DFT results

With HSE06 hybrid DFT, we obtain for a Si dangling bond (backed by two Si and one Ge, a centre of the Pb family) near the interface of Si0.75Ge0.25(001)/SiO2 interface with Si0.75Ge0.25 pseudomorphically strained to Si (0.9 Å into the Si0.75Ge0.25 from interface 1, total charge +1, reaction: Si-H → bare Si + H in a nearby bond) (remark: one path at one site in one model; the products have a lower arrangement; this method missed its lab check) an energy of the final state relative to the neutral passivated site alone and a hole at the valence edge of Si0.75Ge0.25 of 2.03 eV.